First-principles data

GGA-PBE predicts that ZrCo6Ge6 (P6/mmm) has a total magnetic moment per atom of 0.00 μB/atom.